{"compound": "zinc telluride", "system": "B-for-Te substitution", "method": "HSE06", "nearest-neighbor B-Zn distance (charge state -1) [Å]": 2.07, "magnitude of the B displacement from its lattice site for defect charge -1 [Å]": 0.23, "nearest-neighbor B-Zn distance (charge state -2) [Å]": 2.04, "magnitude of the B displacement from its lattice site for defect charge -2 [Å]": 0.10, "nearest-neighbor B-Zn distance (charge state -3) [Å]": 2.01, "magnitude of the B displacement from its lattice site for defect charge -3 [Å]": 0.06}
{"compound": "CoO(CH2CHCH2)* dissociation to Co(CH2CHCH2)* + O* at the (0001) surface of cobalt", "method": "rev-vdW-DF2", "Co–O distance in the transition state, breaking bond [Å]": 2.60, "imaginary frequency of the transition state (magnitude, rigid slab) [1/cm]": 82, "q_Bader(ads) at the TS [e]": -1.09, "change in forward activation energy on including zero-point energy [eV]": -0.02}